Simulation summary

DFT-r2SCAN run on LiCu2O3 (C2/m) finished: volume per atom = 9 A^3/atom
DFT-r2SCAN run on Ba9Zr8SnO27 (P-31m) finished: volume per atom = 15 A^3/atom
DFT-r2SCAN run on orthorhombic MgSiN2 (Pna21) finished: volume per atom = 11 A^3/atom
r²SCAN+rVV10 run on RbNa2Bi (Fm-3m) finished: volume per atom = 31 A^3/atom
DFT-r2SCAN run on MnIr4Ga6Ge2 (I4122) finished: volume per atom = 15 A^3/atom
r²SCAN+U run on CaCoTi2O6 (P42/nmc) finished: volume per atom = 11 A^3/atom
DFT-r2SCAN run on TiTaO4 (Cmmm) finished: volume per atom = 11 A^3/atom
DFT-r2SCAN run on Mo5IrB4 (P4/m) finished: volume per atom = 11 A^3/atom